DFT results

When a C atom (bonded to 3 H and F) of intact adsorbed CH3F on amorphous HfO$_{2}$ with 6.7 OH groups/nm² (coverage 0.84 per nm²) is calculated with HSE06 ΔSCF on r2SCAN+rVV10 geometries (remark: not checked against measurements; one small patch, and a learned potential made the glass; less sure, as electrons probably drifted into a level that the hole pulls down), the ΔBE(C 1s) vs. C bonded to 3 H and F in CH$_{3}$F(g) is -1.06 eV.
We ran r2SCAN ΔSCF on r2SCAN+rVV10 geometries on a C atom (in C6H13O3V; bonded to O and 2 C) of the adsorbed product of the step O-VO(OiPr)2* + H → O-VO(OiPr)(OCMe2)* + H2 (earlier: VO(OiPr)3 binds at O-H and loses OiPr as iPrOH) on α-cristobalite SiO$_{2}$(101) surface with 4.9 single silanol groups per nm² (coverage 0.61 per nm²) (remark: not checked against measurements; the product may have lower forms; less sure, as electrons probably drifted into a level that the hole pulls down) and found that its core-level C 1s binding-energy shift (relative to C bonded to H, O and 2 C in gaseous VO(OiPr)3) is 0.50 eV and its final-state (screening) part of the C 1s shift (relative to C bonded to H, O and 2 C in gaseous VO(OiPr)3) is -1.94 eV.